## Cu self-adatom on Cu(100) with 25 at.% Mg in the outermost layer
transition-state theory on RPBE with r2SCAN+rVV10's prefactor results
remark: not checked against measurements; the adatom is metastable, as it's lower once it enters or rearranges the surface; the added element's arrangement is assumed
hopping rate per path in the easiest direction at 25 °C: 180000 s⁻¹
hopping rate per path in the easiest direction at 100 °C: 6.2e+06 s⁻¹
hopping rate per path in the easiest direction at 250 °C: 3.5e+08 s⁻¹
hopping rate per path in the easiest direction at 400 °C: 3.3e+09 s⁻¹

## a single Ti adatom on Ru(0001), with a full layer of H in fcc hollows
transition-state theory on rev-vdW-DF2 with r2SCAN+rVV10's prefactor results
remark: the same calculation in r2SCAN+rVV10 missed its lab check on barriers; it has partly or wholly broken a bond of the surface
hopping rate per path in the easiest direction at 25 °C: 650 s⁻¹
hopping rate per path in the easiest direction at 100 °C: 61000 s⁻¹
hopping rate per path in the easiest direction at 250 °C: 1.1e+07 s⁻¹
hopping rate per path in the easiest direction at 400 °C: 1.9e+08 s⁻¹